Computed values

At the B3LYP-D4/C-PCM level, the aqueous cleavage of the Ge-Ge bond of GeH(OH)2-GeH3 (a cluster model of germanium) by HF with H3O⁺ (with 3 extra water molecules treated explicitly, 1 mol L⁻¹ preassembled etchant, via an associative pathway) (remark: this method missed its lab check; ωB97M-V's barriers for Ge and SiGe are far above those from measured etch rates) shows an increase in Gibbs energy at 25 °C across the pair of points setting the barrier in ωB97M-V of 167.0 kJ mol⁻¹.
At the LC-ωPBE-D3(BJ)/SMD//B3LYP-D4 level, aqueous-phase Zr–O bond scission in the ZrO2 cluster model Zr(OH)3-OZr(OH)3 by HO2⁻ without O–O cleavage in the anion (with 3 more explicit water molecules and 1 mol dm⁻³ etchant, entering group attaches to the metal first, not the most favourable route found) (remark: this method missed its lab check; the metal has fewer neighbors than in many solids, so may react far more easily than its film; the metal may hold too few waters; ωB97M-V's barriers on metals are below measured ones; forms with a further bridge, which can be much lower, were left out) shows a Gibbs free energy barrier at 25 °C (largest rise from the reactants or any preceding minimum) of 40.7 kJ mol⁻¹.